compound, symmetry, system, method, remark, result
Ba2TiPdO6, Fm-3m, -, DFT (r2SCAN), -, E_form -2.5 eV per atom
AgAuAl2O4, P-6m2, +1% uniaxial strain along [0001], DFT (r2SCAN), without LO-TO splitting, highest Γ-point phonon frequency 794 cm^-1
BaWS4, I41/amd, -, hybrid DFT (HSE06), -, average electron effective mass 0.64 m_e
ordered In0.5Al0.5N, R3m, under biaxial strain of -1.5% in the (10-10) plane, DFT (PBEsol), -, mean atomic volume 13 A^3/atom
La2Ni, I4/mcm, -, DFT (PBEsol), -, E_form -0.1 eV per atom
NaPtPS2O2, Ima2, -, DFT (r2SCAN), doubtful: the cell and its end members may not have kept one structure, "energy of mixing ΔE_mix (reference states: NaPtPS4 and NaPtPO4, both in space group I4/mcm) 27.13 meV per atom"
ordered ScTa0.5Nb0.5Ge, P-4m2, -, hybrid DFT (HSE06), -, softest optical mode frequency at q = 0 (negative if unstable) 120.1 cm^-1
InP2O4Br, P4/mmm, -, hybrid DFT (HSE06), -, E_form -0.9 eV per atom